A sheet of W2S3Se (+1% biaxial strain in its plane) was studied in DFT-LDA, where its effective mass of electrons equals 0.27 m_0.
Cs3Rb2Br2I3 [I4/mmm] (+2.4% uniaxial strain along [001]) was studied in DFT (PBE), where its effective mass of electrons equals 0.35 m_0.
monoclinic Si<sub>2</sub>GeN<sub>4</sub> [P2<sub>1</sub>/m] (under uniaxial strain of -2% in the [010] direction) was studied in DFT (PBE), where its effective mass of electrons equals 0.53 m_0.
Within GLLB-SC, LiBiPb2O6 [R3] (remark: doubtful) is found to have an effective mass of electrons of 3.97 m_0.
AlSb [F-43m] (-3% biaxial strain in the (001) plane) was studied in r²SCAN+rVV10, where its effective mass of electrons equals 0.30 m_0. In experiments on unstrained AlSb (zincblende, F-43m), the electron mass is 0.4 m_e.
Within DFT (PBE), orthorhombic ZrSnSr<sub>2</sub>O<sub>6</sub> [Amm2] (external pressure of 4 GPa) is found to have an effective mass of electrons of 0.32 m_0.
tetragonal NaKSe [P4/nmm] was studied in LDA (VWN), where its effective mass of electrons equals 0.26 m_0.
monoclinic ordered YSc<sub>0.5</sub>In<sub>0.5</sub>N<sub>2</sub> [P2/m] ((001)-plane biaxial strain: -0.8%) was studied in r2SCAN meta-GGA, where its effective mass of electrons equals 0.31 m_0.
Within DFT (PBEsol), a sheet of ordered W<sub>0.5</sub>Mo<sub>0.5</sub>S<sub>2</sub> (-0.75% in-plane biaxial strain) (remark: doubtful) is found to have an effective mass of electrons of 0.65 m_0.
monoclinic ordered Ge<sub>0.3</sub>Si<sub>0.7</sub> [Cm] was studied in GFN1-xTB (tight binding) (remark: doubtful), where its effective mass of electrons equals 0.36 m_0.
Within rev-vdW-DF2, Sn4SSe2Te [Pm] is found to have an effective mass of electrons of 0.22 m_0.
Within DFT-LDA, Na6O2BrI [P4/mmm] is found to have an effective mass of electrons of 0.27 m_0.
ZrTi3O8 [C222] was studied in DFT (PBEsol), where its effective mass of electrons equals 0.63 m_0.
Within vdW-DF-cx, rhombohedral BeMgSe<sub>2</sub> [R-3m] (remark: doubtful: the cell isn't fully relaxed) is found to have an effective mass of electrons of 0.33 m_0.
Within mBJ, tetragonal NbAlO<sub>4</sub> [P-4m2] (external pressure of 2 GPa) (remark: doubtful) is found to have an effective mass of electrons of 0.92 m_0.
Within GFN1-xTB (tight binding), Mo4Se3S5 [Cm] (-3.6% biaxial strain in the (100) plane) (remark: doubtful: it relaxed to a cell whose proportions differ from the given one's by over 8%) is found to have an effective mass of electrons of 0.86 m_0.
SnSi2C3 [P3m1] was studied in DFT (PBE), where its effective mass of electrons equals 0.38 m_0.
A sheet of ordered GeS<sub>0.5</sub>Se<sub>0.25</sub>Te<sub>0.25</sub> was studied in SCAN (remark: doubtful: it relaxed to a cell whose proportions differ from the given one's by over 8%), where its effective mass of electrons equals 0.37 m_0.
Within DFT (PBE), rhombohedral ZnCd<sub>5</sub>S<sub>6</sub> [R3] is found to have an effective mass of electrons of 0.14 m_0.
rhombohedral Sc<sub>2</sub>BiAlO<sub>6</sub> [R32] was studied in DFT (PBE), where its effective mass of electrons equals 0.92 m_0.
Within DFT-LDA, Al3PAs2 [I-4m2] (remark: doubtful) is found to have an effective mass of electrons of 0.33 m_0.
Within PBE+D3(BJ), hexagonal MoSeS [P-6m2] ((0001)-plane biaxial strain: +1.5%) is found to have an effective mass of electrons of 0.75 m_0.
Within r2SCAN meta-GGA, Cd2Zn3Se2Te3 [R3m] is found to have an effective mass of electrons of 0.11 m_0.
GaAlS3 [Cc] was studied in GLLB-SC, where its effective mass of electrons equals 0.40 m_0.
Within DFT (PBE), monoclinic ordered AlP<sub>0.25</sub>As<sub>0.75</sub> [Cm] (constrained to the Ga<sub>4</sub>PAs<sub>3</sub> lattice) (remark: doubtful) is found to have an effective mass of electrons of 0.33 m_0.
rhombohedral MgCaPCl [R3m] was studied in PBE+D3(BJ) (remark: doubtful), where its effective mass of electrons equals 0.52 m_0.
Within DFT (PBE), tetragonal ordered PbZr<sub>0.5</sub>Ti<sub>0.5</sub>O<sub>3</sub> [P4/mmm] (remark: doubtful) is found to have an effective mass of electrons of 0.80 m_0.
monoclinic AgRb<sub>2</sub>PO<sub>4</sub> [P2<sub>1</sub>/m] was studied in vdW-DF, where its effective mass of electrons equals 0.48 m_0.
orthorhombic Zr<sub>2</sub>HfGeO<sub>8</sub> [Amm2] was studied in DFT (PBEsol), where its effective mass of electrons equals 0.60 m_0.
Within DFT (PBEsol), hexagonal K<sub>3</sub>Br<sub>2</sub>I [P-6m2] is found to have an effective mass of electrons of 0.37 m_0.
Within DFT (PBEsol), cubic ordered NaTa<sub>0.5</sub>Nb<sub>0.5</sub>O<sub>3</sub> [Fm-3m] (remark: doubtful) is found to have an effective mass of electrons of 0.39 m_0.
Within mBJ, Ga5ScN6 [R3] (on the lattice of Ga5AlN6) is found to have an effective mass of electrons of 0.30 m_0.